DFT results

ordered Sn₀.₈Ge₀.₂S₀.₈Se₀.₂ in Cm
functional: LDA
calculated HOMO-LUMO energy gap ΔEHL: 0.109 eV